r2SCAN run on monoclinic NaSrNbVO6 (P21) finished: ΔHf = -2.87 eV atom⁻¹
r2SCAN+rVV10 run on monoclinic SeS2 (C2) finished: atomic volume = 25.4 Å³/atom
r2SCAN run on orthorhombic Na2HfSiO5 (Pna21), spin polarization neglected finished: computed E_gap = 4.18 eV
r2SCAN+rVV10 run on InHfPSe6 (P21/c) finished: ΔHf = -0.57 eV atom⁻¹
PBEsol+DMFT at 600 K with a fixed double counting run on hexagonal Ti8C3N (P63mc) finished: proportion of states on the magnetic ions at the poorer edge of the DMFT band gap, defined as 0 if the gap is absent or set by a broad band = 0.00 %
r2SCAN run on trigonal tantalum technetium oxide (TaTc2O9) (P-3m1) finished: crystal density = 5.75 g/cc, signed distance to the hull of all other phases (positive above) = 1248 meV atom⁻¹, cohesive energy Ec = 4.47 eV atom⁻¹, density of states at the Fermi level = 0.29 per eV per atom
r2SCAN run on monoclinic calcium yttrium antimonide (Ca3Y2Sb4) (P21) finished: ΔHf = -1.29 eV atom⁻¹
r2SCAN+rVV10 run on monoclinic GeSi2Te5 (P21/c) finished: crystal density = 4.65 g/cc, signed distance to the hull of all other phases (positive above) = 27 meV atom⁻¹, cohesive energy Ec = 3.33 eV atom⁻¹